At the r²SCAN+rVV10 level, intermetallic Sr2IrZn (R3m, No. 160) shows a R(450 nm) of 52 %, a R(550 nm) of 43 %, a R(633 nm) of 50 % and a R(650 nm) of 52 %. According to r²SCAN, cubic Laves phase CaNi2 has a R(450 nm) of 43 %, a R(550 nm) of 57 %, a R(633 nm) of 60 % and a R(650 nm) of 61 %. At the r²SCAN level, Sc5IrZn4 (P4/mmm) shows a R(450 nm) of 43 %, a R(550 nm) of 46 %, a R(633 nm) of 50 % and a R(650 nm) of 52 %. At the r²SCAN level, intermetallic YCo2Al5 (Immm, No. 71) shows a R(450 nm) of 49 %, a R(550 nm) of 51 %, a R(633 nm) of 51 % and a R(650 nm) of 51 %. According to r²SCAN, intermetallic Y6RhGa2 (P-62m, No. 189) has a R(450 nm) of 42 %, a R(550 nm) of 43 %, a R(633 nm) of 48 % and a R(650 nm) of 48 %. At the r²SCAN+rVV10 level, Cu2SiTe4 (P-42m, No. 111) shows a R(450 nm) of 25 %, a R(550 nm) of 18 %, a R(633 nm) of 18 % and a R(650 nm) of 19 %. At the r²SCAN level, MgPd5Zn6 (Immm) shows a R(450 nm) of 41 %, a R(550 nm) of 59 %, a R(633 nm) of 74 % and a R(650 nm) of 75 %. At the r²SCAN level, intermetallic Y4Mg3Ir (P4/mmm, No. 123) shows a R(450 nm) of 48 %, a R(550 nm) of 48 %, a R(633 nm) of 52 % and a R(650 nm) of 53 %. According to r²SCAN, ScMgPdCu (F-43m) has a R(450 nm) of 38 %, a R(550 nm) of 38 %, a R(633 nm) of 66 % and a R(650 nm) of 72 %. According to r²SCAN, intermetallic AgZnGa6 (C2/m, No. 12) has a R(450 nm) of 81 %, a R(550 nm) of 81 %, a R(633 nm) of 80 % and a R(650 nm) of 80 %. At the r²SCAN level, intermetallic La2CuAu3Ga4 (P-4m2, No. 115) shows a R(450 nm) of 48 %, a R(550 nm) of 56 %, a R(633 nm) of 58 % and a R(650 nm) of 58 %. At the r²SCAN level, intermetallic WPt3Zn2 (P4/mmm, No. 123) shows a R(450 nm) of 59 %, a R(550 nm) of 59 %, a R(633 nm) of 59 % and a R(650 nm) of 60 %.